Calculated properties

Calculations on HfTi2PtS8 [C2/m] with DFT (r2SCAN) yield an atomic volume of 20.5 Å^3/atom.
With rev-vdW-DF2, we obtain for 2H-SnS2 [P-3m1] an atomic volume of 23.0 Å^3/atom.